Calculations on holes in GaSe in P-6m2 with HSE06 + spin-orbit coupling yield a S (900 K, doping 1e+18 cm⁻³) of 574 μV K⁻¹, a S (900 K, doping 1e+19 cm⁻³) of 376 μV K⁻¹, a S (900 K, doping 1e+20 cm⁻³) of 187 μV K⁻¹ and a S (900 K, doping 1e+21 cm⁻³) of 32 μV K⁻¹. Calculations on positive charge carriers (holes) in PbO in Pnma with HSE06 + spin-orbit coupling yield a S (900 K, doping 1e+18 cm⁻³) of 762 μV K⁻¹, a S (900 K, doping 1e+19 cm⁻³) of 564 μV K⁻¹, a S (900 K, doping 1e+20 cm⁻³) of 369 μV K⁻¹ and a S (900 K, doping 1e+21 cm⁻³) of 197 μV K⁻¹.